Computed values

Within r2SCAN+rVV10, a free-standing (001) slab of polar orthorhombic (Pca21) ZrO2 with 6 cation layers (polar axis c, with 1 × (O added as a peroxide) on each face per 27 Å² cell, faces named by its polarization as cut) (remark: not checked against measurements; the film left that phase as it relaxed, and what it became depends on the search) is found to have a mean cation–O bond length for 2-coordinate O on the negatively polarized surface of 2.01 Å, an average Bader charge of O bonded to 2 cations at the negative polar face of -1.21 e, a mean cation–O bond length for 3-coordinate O on the negatively polarized surface of 2.07 Å, an average Bader charge of O bonded to 3 cations at the negative polar face of -1.28 e, a mean cation–O bond length for 4-coordinate O on the negatively polarized surface of 2.24 Å and an average Bader charge of O bonded to 4 cations at the negative polar face of -1.36 e. Within r2SCAN+rVV10, a free-standing (001) film of 6 cation layers cut from polar orthorhombic (Pca21) Hf0.5Zr0.5O2 (polar axis c, Hf and Zr in alternate planes, with 1 × (Cl⁻ added on the positive face and H⁺ added on the negative face) per 26 Å² cell) (remark: not checked against measurements) is found to have a mean cation–O bond length for 2-coordinate O on the negatively polarized surface of 2.01 Å, an average Bader charge of O bonded to 2 cations at the negative polar face of -1.24 e, a mean cation–O bond length for 3-coordinate O on the negatively polarized surface of 2.17 Å, an average Bader charge of O bonded to 3 cations at the negative polar face of -1.35 e, a mean metal–OH distance for OH bonded to 2 metal atoms at the negative polar face of 2.18 Å and an average QTAIM charge of OH with 2 cation neighbors at the surface with negative polarization charge of -0.68 e. Within r2SCAN+rVV10, a free-standing rutile (P42/mnm) TiO2(100) slab with 6 cation layers (at -2% biaxial strain, bare) (remark: not checked against measurements) is found to have a ⟨dM–O⟩ for surface μ_2-O of 1.83 Å, a mean QTAIM charge of surface O with 2 nearest-neighbour cations of -1.06 e, a ⟨dM–O⟩ for surface μ_3-O of 1.97 Å and a mean QTAIM charge of surface O with 3 nearest-neighbour cations of -1.20 e. Within r2SCAN+rVV10, a free-standing (001) film of 6 cation layers cut from polar orthorhombic (Pca21) HfO2 (polar axis c, 1×2 cell, with 3 × (OH⁻ added on the positive face and H⁺ added on the negative face) per 52 Å² cell) (remark: not checked against measurements) is found to have a mean cation–O bond length for 2-coordinate O on the negatively polarized surface of 1.99 Å, an average Bader charge of O bonded to 2 cations at the negative polar face of -1.27 e, a mean cation–O bond length for 3-coordinate O on the negatively polarized surface of 2.14 Å, an average Bader charge of O bonded to 3 cations at the negative polar face of -1.33 e, a mean cation–O bond length for 4-coordinate O on the negatively polarized surface of 2.17 Å and an average Bader charge of O bonded to 4 cations at the negative polar face of -1.33 e.